{"formula": "clean Si(001)-(2×1) with a top layer of Ge", "case": "reaction Al (second layer) + Ge (top layer) → Al (top layer) + Ge (second layer) (direct exchange between the top two layers; the two bonded atoms swap places directly, with no adatom or vacancy to help), lateral cell area of 2.36 nm²", "xc": "HSE06-D3(BJ)//r²SCAN+rVV10", "remark": "not checked against measurements", "reaction energy to the product, at the best site found [eV]": -0.46}
{"formula": "amorphous Si3N4 film surface with NH2 and NH site densities of 4.3 and 4.3 nm⁻², respectively", "case": "reaction [C2H3O2]* + Hf(NMe2)4 → NMe2* + [C2H3O2]Hf(NMe2)3 (Hf(NMe2)4 = tetrakis(dimethylamido)hafnium) at a full inhibitor layer of acetic acid (bound by AcOH + NH2* → C2H3O2* + NH3; 4.3 per nm²), slab cell with a surface area of 1.16 nm²", "xc": "r²SCAN+rVV10", "remark": "not checked against measurements; its edge-sharing tetrahedra may be unusually reactive; one patch of a glass that a learned potential made; the slab has a lower form", "energy change of reaction from isolated reactants to adsorbed products [eV]": -1.39, "E(separated products) − E(separated reactants) [eV]": -0.65}
{"formula": "BBB* dissociation to B2* + B* at the (211) surface of rhodium", "xc": "RPBE//rev-vdW-DF2", "remark": "not checked against measurements; the surface itself rearranges", "ΔE_rxn (species adsorbed separately) [eV]": 0.04}
{"formula": "elementary step *HF → *F + *H on Ir(211)", "xc": "optB88-vdW//rev-vdW-DF2", "remark": "not checked against measurements", "ΔE_rxn (species adsorbed separately) [eV]": -0.84}
{"formula": "COH* → CO* + H* on Al/Ni-terminated NiAl(110)", "xc": "optB88-vdW//rev-vdW-DF2", "remark": "not checked against measurements", "ΔE_rxn (species adsorbed separately) [eV]": -1.05}
{"formula": "AlH2(N(CH3)2)* → AlH2* + N(CH3)2* on the Mo(110) surface", "xc": "RPBE//rev-vdW-DF2", "remark": "this method puts whole depositions too far uphill", "ΔE_rxn (species adsorbed separately) [eV]": -0.04}
{"formula": "reaction Al(dmap)I2* → Al(dmap)I* + I* on Al-terminated θ-CuAl2(001)", "case": "dmap: 1-dimethylamino-2-propoxide", "xc": "rev-vdW-DF2", "remark": "this method puts whole depositions too far uphill", "ΔE_rxn (species adsorbed separately) [eV]": 0.00}
{"formula": "SiOCH, modeled as methylated amorphous SiO2 with 2.8 Si-CH3 and 1.4 OH per nm²", "case": "reaction OH* + toluidine → C7H8N* + H2O (toluidine = p-toluidine), slab cell with a surface area of 1.45 nm²", "xc": "ωB97M-V//r²SCAN+rVV10", "remark": "not checked against measurements; one patch of a glass that a learned potential made; the slab may have a lower form", "energy change of reaction from isolated reactants to adsorbed products [eV]": -0.27, "E(separated products) − E(separated reactants) [eV]": 0.06, "product desorption energy [eV]": 0.33}